* As1 In4 P3 [P-43m], Si_P defect, alloy with an ordered atomic arrangement: DFT-HSE06 distance from the Si atom to its nearest neighbour, In (charge 0) 2.55 Å, displacement of the Si atom from the lattice site (charge 0) 0.07 Å